DFT results

We ran r²SCAN on MnFeSi (Pnma) and found that its mass density is 6.28 g cm⁻³, its E_hull (compound itself excluded from the hull) is -27 meV/atom, its E_coh per atom is 4.54 eV/atom and its electronic density of states at the Fermi level N(E_F) is 0.29 per eV per atom.